Calculated properties

Task: estimate the PET-OMat-S (machine-learned potential) result for Ca4Au2Ge [#166] (remark: without LO-TO splitting).
Answer: highest optical phonon frequency at Γ 198 cm⁻¹

Q: What does PET-OMat-S (machine-learned potential) give for CaAg4P2 [P42/mnm] (remark: without LO-TO splitting)?
A: The highest optical phonon frequency at Γ is 296 cm⁻¹.

Task: estimate the DFT-r2SCAN result for Fe8Si [#139] (remark: doubtful: it relaxed to a cell whose proportions differ from the given one's by over 8%; without LO-TO splitting).
Answer: highest optical phonon frequency at Γ 338 cm⁻¹

Q: What does DFT-PBEsol give for Ca2Al3 [#43] (remark: without LO-TO splitting)?
A: The highest optical phonon frequency at Γ is 354 cm⁻¹.

Q: What does DFT-PBEsol give for NbPt4Pd2 [C2/m] (remark: without LO-TO splitting)?
A: The highest optical phonon frequency at Γ is 200 cm⁻¹.

Q: What does DFT-PBEsol give for In5S7 [#12] (remark: without LO-TO splitting)?
A: The highest optical phonon frequency at Γ is 319 cm⁻¹.

Task: estimate the PET-OMat-S (machine-learned potential) result for V2Mo3Cr4 [P-3m1] (remark: without LO-TO splitting).
Answer: highest optical phonon frequency at Γ 281 cm⁻¹

Task: estimate the DFT-PBEsol result for LaPt2ZnSi [#129] (remark: without LO-TO splitting).
Answer: highest optical phonon frequency at Γ 372 cm⁻¹

Task: estimate the PET-MAD-S 1.6 (machine-learned potential) result for Ba4CaF10 [#87] (remark: without LO-TO splitting).
Answer: highest optical phonon frequency at Γ 323 cm⁻¹

Q: What does DFT-PBEsol give for SrGa2Si2 [P-3m1] (remark: without LO-TO splitting)?
A: The highest optical phonon frequency at Γ is 317 cm⁻¹.

Q: What does SevenNet-l3i5 (machine-learned potential) give for Mg2Sc3Pd4 [#164] (remark: without LO-TO splitting)?
A: The highest optical phonon frequency at Γ is 230 cm⁻¹.

Task: estimate the DFT-PBEsol result for WIr8 [#139] (remark: without LO-TO splitting).
Answer: highest optical phonon frequency at Γ 203 cm⁻¹